Computed values

magnesium cyanamide (MgCN₂) in Pnma
functional: PBEsol
lowest optical phonon at the zone centre (negative if imaginary): 107.7 cm⁻¹
mean lattice thermal conductivity at 300 K: 12.73 W/(m K)
mean lattice thermal conductivity at 300 K with a single isotope of each element: 13.09 W/(m K)

ordered MoSSe₀.₅Te₀.₅ in Cm, -2% biaxial strain in the (100) plane
functional: r2SCAN+D3(BJ)
lowest optical phonon at the zone centre (negative if imaginary): 115.0 cm⁻¹

Zr₄GeC₂S in P-6m2
functional: PBEsol
lowest optical phonon at the zone centre (negative if imaginary): 93.08 cm⁻¹
resistivity from phonons at 300 K (in the basal plane): 41.42 μΩ cm
resistivity from phonons at 300 K (along c): 62.06 μΩ cm
electron-phonon coupling constant λ: 0.674
electrons' mean free path at 300 K: 4.981 nm

CaLaAg₂ in Fm-3m
functional: r²SCAN
lowest optical phonon at the zone centre (negative if imaginary): 56.81 cm⁻¹